Computed values

With r2SCAN, we obtain for a self-trapped electron in MgSnP2 (I-42d) (remark: no self-trapped carrier was found) a stabilisation energy of the self-trapped state of 0.00 eV. Calculations on the RhBi₃O₇ (110) surface (C222₁) (outermost layer half a layer of O, subsurface 3 O) with r2SCAN yield an electron work function of 5.5 eV. Calculations on phosphorus replacing sulfur (P(S)) in marcasite FeS₂ (Pnnm) with r2SCAN with HSE06 band edges (remark: further charges may be stable) yield a ZPL (e⁻ capture at q = 0) of 1.23 eV, a structural relaxation energy after a defect of charge 0 captures an electron of 0.31 eV, an avg. phonon energy (e⁻ capture at q = 0) of 40 meV, a lower bound on the HR factor for electron capture at charge 0 of 7.7, a classical barrier for electron capture by multiphonon emission at a center of charge 0 of 0.70 eV and a PL peak position for radiative electron capture by the 0 charge state of 0.93 eV. With r2SCAN+rVV10, we obtain for the vacancy-ordered double perovskite Cs₂TeCl₆ (331) surface (outermost layer 2 Cl (out of CsCl₃), subsurface CsCl (out of CsCl₃) and Te) an occupied surface-state energy referenced to the valence band top of 0.11 eV and a scalar surface stress ½ Tr f (positive if tensile) of 0.0 N/m.